Simulation summary

| crystal | case | functional | remark | binding energy, positive = bound, referenced to 2 separate H interstitial atoms 4.0 Å into the amorphous SiO₂, at E_F = E_V(a-HfO₂) [eV] |
|---|---|---|---|---|
| complex of one oxygen vacancy and 2 hydrogen atoms near the a-HfO₂/a-SiO₂ interface | 5.5 Å into the amorphous SiO2 from interface 1 | HSE06 | one site in one model; the passivant doesn't stay bonded at the defect; its depth differs with its charge; not checked against measurements | -0.53 |